DFT results

According to revTPSS, Ta2W2Pt (P4/nmm) has a magnetization M of 0.0 μB per atom.

At the r2SCAN meta-GGA level, BaNb2O3 (I4/mmm) shows an elastic shear modulus of 60 GPa and an elastic modulus of 159 GPa.

According to r2SCAN meta-GGA, Ti11Si5 (Amm2) has an elastic shear modulus of 78 GPa and an elastic modulus of 196 GPa.

According to r2SCAN meta-GGA, Ru4ZnSi3 (P4/mmm) has a mass density of 9.20 g/cc, a decomposition energy (negative if stable) of 7 meV per atom, an E_coh per atom of 5.63 eV per atom and an electronic density of states at the Fermi level N(EF) of 0.44 per eV per atom.

At the DFT (PBEsol) level, NaSr2(SO4)2(OH) (P3_1) shows a mass density of 3.43 g/cc and a decomposition energy (negative if stable) of 47 meV per atom.

According to r2SCAN meta-GGA, CuZn2O3 (Imm2) has a B0 of 122 GPa.

According to r2SCAN meta-GGA, AuGaO2 (P6_3/mmc) has a lowest E_f (antisite pair) of 5.17 eV.

According to r²SCAN+U, double perovskite LiLa2MoO6 has a magnetization M of 0.1 μB per atom.

According to HSE06 hybrid DFT, geikielite (MgTiO3) (R-3) has a ΔEf of -3.1 eV per atom. Measurements on MgTiO3 (R-3) find a formation enthalpy of -1572.8 kJ/mol (geikelite, 298.15 K).

At the r²SCAN, averaged at 300 K, over all directions level, LiCuAl2S4 (P21) shows a direction-averaged hole mass of 2.09 m₀.

According to r²SCAN+rVV10, Y4MnS7 (Cm) has an elastic shear modulus of 39 GPa and an elastic modulus of 100 GPa.

At the r2SCAN meta-GGA level, FeCo3C2 (Pm) shows a B0 of 228 GPa.